Zr$_{5}$Ge$_{3}$/GaAs(001) interface | r2SCAN meta-GGA | interface energy: 0.11 J/m²
In0.3125Ga0.6875Sb/Hg0.0625Mg0.9375Se on InAs(110) | HSE06 + spin-orbit coupling (remark: this method failed a lab check: barrier for electrons) | electron barrier from the first layer into the second: -0.023 eV
hexagonal Zn(0001)/hexagonal Si$_{3}$N$_{4}$(0001) | r2SCAN+rVV10 with HSE06 band edges (remark: this method failed a lab check: a barrier's change between two metals on one substrate) | electron barrier: 3.65 eV | hole barrier: 2.14 eV
PtSi(110) contact on Si$_{0.5}$Ge$_{0.5}$(111) with Te at the Ge or Si site of the interface, incorporated dose: 1.25x10^14 at/cm2 | r2SCAN meta-GGA (remark: a nearly equal site gives another shift; a lone dopant may differ; an idealized interface; this method failed its lab check) | energy relative to the main interface site (in place of Ge, in the interior of Si0.5Ge0.5): 1.85 eV | energy relative to the main interface site (in place of Si, in the sixth atomic layer of Si0.5Ge0.5): 1.65 eV | energy relative to the main interface site (in place of Si, in the third atomic layer of Si0.5Ge0.5): 0.71 eV | energy relative to the main interface site (in place of Si, in the first atomic layer of Si0.5Ge0.5): 0.20 eV | energy relative to the main interface site (in place of Ge, in the first atomic layer of Si0.5Ge0.5): 0.00 eV | energy relative to the main interface site (in place of Si, in the first atomic layer of PtSi): 0.17 eV
Cmc21 Al4CO4(010) on P63/mmc WS2(0001) | r2SCAN+rVV10 with HSE06 band edges | valence offset (film less substrate): -2.93 eV | conduction offset (film less substrate): 0.77 eV
Rh(111) in contact with NiGe(011) (MnP structure) | r2SCAN+rVV10 | spacing: 1.82 Å
cubic TiIr$_{3}$(100) grown on cubic BaNbO$_{3}$(100) | r2SCAN+rVV10 | work of separation: 2.68 J/m² | shortest distance across: 2.08 Å | contact potential: 2.82 eV
S_Si at the C54-TiSi$_{2}$(010)/Si(001) interface, incorporated dose: 0.67x10^14 at/cm2 | r2SCAN meta-GGA (remark: the contact is strongly strained; an idealized interface; this method failed its lab check) | segregation energy (from the interior of Si): -2.61 eV | segregation energy (from the interior of C54-TiSi2): -0.82 eV